Relaxed structures from a DFT study of amorphous Ru36Si24N40; melt-quenched

They can include metastable forms, forms that only their symmetry keeps from distorting, and reference structures, such as a clean host or a free molecule. Many lattices were held, and may come from another functional. Learned potentials proposed many of the starting structures, and made any amorphous part.

A cell of the glass (56 N, 50 Ru and 34 Si atoms), relaxed in PBEsol with its volume free:
140
Lattice="11.9385 0 0 0 11.9385 0 0 0 11.9385" pbc="T T T"
Si 5.028 1.053 0.17
Ru 6.3 3.592 0.409
Si 11.692 1.303 0.464
N 4.658 7.549 0.462
N 7.66 8.929 0.486
N 2.709 9.386 0.535
Si 7.007 10.577 0.544
Si 0.662 4.178 0.633
N 2.273 3.483 0.809
N 11.35 3.013 0.937
N 0.592 8.27 0.898
N 1.382 0.963 1.035
N 5.339 10.137 1.182
N 5.483 5.112 1.285
N 8.65 6.597 1.264
Ru 7.096 1.199 1.448
N 8.798 5.349 1.378
N 0.407 5.677 1.403
N 8.229 11.382 1.548
N 10.459 0.82 1.629
N 4.027 1.102 1.616
Si 2.543 2.018 1.766
Si 7.949 8.099 1.941
Si 5.068 8.498 1.893
Ru 10.938 8.979 1.906
Si 2.01 8.595 2.086
Si 9.945 11.159 2.131
Si 10.261 2.495 2.288
Ru 8.295 3.716 2.41
Ru 5.037 2.48 2.63
Ru 5.164 11.767 2.726
N 6.47 7.937 2.755
N 3.68 8.529 2.945
N 6.897 2.58 2.991
Ru 4.968 5.142 3.037
N 0.74 9.563 3.002
Si 0.534 5.975 3.053
N 9.09 8.757 3.107
N 3.007 2.601 3.343
N 1.731 7.204 3.276
N 11.096 6.939 3.496
N 11.032 2.22 3.868
N 0.886 4.495 3.896
N 9.886 11.386 3.88
Ru 3.571 6.804 4.038
N 5.277 10.443 3.976
Si 6.383 6.774 4.069
Ru 7.683 1.307 4.178
Si 2.562 4.036 4.231
Si 9.625 7.427 4.219
Ru 0.272 8.345 4.335
Si 9.266 9.928 4.493
Si 9.964 1.045 4.639
Ru 6.353 3.664 4.604
Si 8.74 4.662 4.608
N 8.211 6.434 4.562
Si 11.572 3.631 4.766
Ru 4.197 9.219 4.912
Ru 4.11 1.875 5.002
N 10.372 4.772 5.194
N 10.286 8.729 5.302
Ru 6.342 11.215 5.295
N 7.927 10.11 5.543
Ru 4.124 4.68 5.804
Si 6.293 1.553 6.017
N 6.046 5.151 5.961
N 3.345 10.302 6.044
Ru 5.174 7.149 6.092
N 1.131 8.025 6.056
N 0.339 2.948 6.248
N 10.258 0.779 6.316
N 8.297 4.059 6.293
N 3.034 1.152 6.419
Ru 2.458 6.576 6.412
Ru 2.358 2.949 6.584
Ru 8.637 2.116 6.777
Ru 7.531 6.328 6.753
Ru 6.967 8.926 6.84
Si 10.251 8.607 7.078
Ru 8.541 11.425 7.058
Si 11.19 1.923 7.203
Ru 2.378 9.068 7.21
Ru 6.59 3.754 7.302
Ru 9.899 4.561 7.343
N 8.654 7.875 7.281
N 2.662 4.817 7.38
Ru 0.574 4.651 7.496
Ru 4.582 1.929 7.633
Ru 3.171 11.533 7.555
Ru 0.25 7.373 7.69
Ru 5.891 11.265 7.815
N 9.98 10.099 7.901
Si 3.762 7.467 8.12
N 11.103 5.878 8.161
Si 7.127 1.232 8.401
N 4.919 3.727 8.417
N 0.066 1.182 8.605
N 6.335 9.483 8.591
Si 3.591 4.72 8.854
N 2.582 10.11 8.882
N 3.442 1.009 9.016
Ru 5.971 7.23 8.953
Si 8.36 7.414 8.988
Ru 11.015 2.886 9.245
Ru 8.535 3.537 9.25
Si 8.972 10.562 9.3
Ru 9.238 0.996 9.393
Ru 1.694 1.781 9.406
Ru 4.451 9.549 9.368
N 4.011 6.303 9.483
Ru 10.596 8.441 9.584
Ru 1.245 8.84 9.639
Si 0.979 4.143 9.721
Si 4.63 0.014 9.827
Ru 6.021 2.831 9.796
Ru 9.939 5.876 9.775
N 2.692 3.786 9.994
Si 6.665 5.196 10.008
N 11.81 10.213 10.201
Ru 11.593 0.234 10.29
Ru 7.248 9.251 10.283
N 8.325 5.082 10.557
Ru 6.834 0.178 10.66
N 1.587 7.353 10.71
N 10.842 7.111 11.028
Ru 3.373 7.796 11.036
N 0.509 5.025 11.074
Si 8.044 2.218 11.293
Si 1.907 0.314 11.38
N 4.708 2.638 11.429
Ru 10.285 10.076 11.432
N 3.68 11.849 11.399
Si 3.488 3.882 11.57
Ru 4.964 5.809 11.561
Ru 9.106 7.775 11.568
Si 4.114 10.14 11.755
Ru 9.262 0.276 11.883
Ru 9.314 4.111 11.887
Si 0.392 6.692 11.885
Ru 0.816 10.067 11.87

A cell of the glass (56 N, 50 Ru and 34 Si atoms), relaxed in PBEsol with its volume free:
140
Lattice="11.809 0 0 0 11.809 0 0 0 11.809" pbc="T T T"
N 1.822 1.202 0.036
Ru 5.268 10.788 0
Si 0.221 1.792 0.241
N 6.995 8.021 0.159
N 10.12 5.993 0.347
N 4.014 7.755 0.349
Ru 8.467 4.829 0.547
N 4.449 5.157 0.693
N 1.629 5.873 0.746
Ru 5.293 1.882 0.982
Si 3.262 9.191 0.974
N 10.626 9.048 1.14
Si 2.942 1.739 1.236
Si 1.069 4.299 1.2
Ru 8.03 2.164 1.282
Si 7.492 6.734 1.367
Si 6.487 9.317 1.407
Si 10.407 7.361 1.509
N 1.661 8.701 1.517
N 2.438 3.38 1.639
Si 4.5 6.634 1.586
N 0.305 11.164 1.6
Ru 7.027 11.704 1.611
Si 4.133 3.821 1.788
N 11.59 1.826 1.914
N 9.116 3.675 1.988
Si 1.609 7.057 1.99
Si 0.246 9.572 2.018
Ru 8.781 9.696 2.01
N 8.808 7.6 2.198
N 6.037 6.842 2.263
N 11.711 4.422 2.472
N 4.025 9.538 2.538
Si 10.668 3.097 2.604
Ru 4.34 11.584 2.644
Si 0.648 0.565 2.692
N 2.433 0.825 2.658
N 5.82 1.04 2.66
N 11.76 7.011 2.684
N 8.536 1.118 2.859
N 3.154 6.828 2.896
Ru 7.428 4.034 3.038
Si 11.545 5.57 3.734
N 11.755 9.572 3.73
Si 3.62 8.38 3.787
Ru 5.987 9.792 3.753
Ru 8.184 11.326 3.849
Ru 3.199 4.673 3.852
N 8.061 5.443 4.079
Ru 8.399 8.191 4.123
N 10.266 2.682 4.198
Ru 6.344 6.33 4.184
Si 8.559 2.192 4.322
N 4.954 5.033 4.287
Si 2.549 1.089 4.396
N 0.71 0.779 4.476
Ru 5.843 0.585 4.606
Ru 10.991 7.874 4.58
N 5.103 7.982 4.57
N 1.142 5.276 4.738
N 2.956 2.79 4.753
N 2.64 9.322 4.877
Ru 10.085 10.171 4.867
Ru 5.037 3.243 5.067
Ru 9.542 5.857 5.111
Si 0.966 9.649 5.118
Ru 3.793 11.063 5.223
Si 11.15 1.653 5.273
Ru 7.503 10.016 5.944
Si 0.503 4.402 6.112
Ru 9.244 0.447 6.204
Si 5.218 7.567 6.236
Ru 7.228 2.215 6.307
N 0.224 2.725 6.322
N 5.099 0.17 6.396
Si 3.106 3.315 6.415
N 6.246 6.164 6.367
Ru 9.222 8.195 6.428
N 10.615 4.891 6.45
Ru 0.189 11.453 6.477
N 2.296 11.205 6.745
Si 6.173 4.401 6.831
Ru 1.917 6.611 6.789
N 6.169 8.858 6.873
N 2.063 4.56 7.023
N 3.69 7.442 7.014
Ru 0.011 8.613 6.96
Ru 2.724 9.264 7.065
Ru 8.741 4.329 7.171
Si 10.097 10.31 7.29
Si 4.977 1.596 7.448
N 3.222 1.977 7.443
Si 7.728 6.505 7.403
N 7.943 0.867 7.558
Ru 5.323 10.443 7.56
Ru 10.505 6.39 7.678
Si 2.283 0.644 7.979
Si 11.433 2.436 7.954
N 0.58 0.952 8.17
Ru 7.277 8.816 8.47
Ru 9.16 1.968 8.584
Si 0.759 7.13 8.673
Ru 6.451 3.053 8.809
Ru 8.422 11.198 8.816
N 0.181 3.799 8.923
Ru 3.254 7.626 8.92
Ru 1.852 4.929 9.004
Ru 10.055 8.893 9.217
Ru 1.106 9.46 9.219
N 9.637 6.96 9.278
Ru 11.134 11.671 9.286
Si 8.431 4.187 9.428
Ru 6.227 5.749 9.362
N 2.959 0.172 9.492
Ru 3.693 9.979 9.528
Ru 4.843 0.968 9.722
Si 6.179 10.761 9.663
N 4.638 6.626 9.878
N 3.105 4.285 10.121
N 11.654 8.334 10.192
N 9.689 3.359 10.339
Ru 8.136 7.278 10.269
Si 11.261 4.154 10.42
N 9.505 10.353 10.466
N 5.892 2.333 10.615
N 7.715 5.327 10.587
Ru 5.511 8.284 10.588
N 0.603 10.824 10.578
Ru 4.766 3.891 10.858
Ru 7.135 0.865 10.972
Ru 0.714 6.893 10.964
Si 2.115 11.599 10.965
N 10.838 0.963 11.104
Si 9.274 1.763 11.057
Ru 3.184 6.105 11.075
Ru 7.794 9.763 11.109
N 10.972 5.773 11.182
N 3.238 10.441 11.606
N 0.272 3.47 11.729
Ru 10.777 10.843 11.803
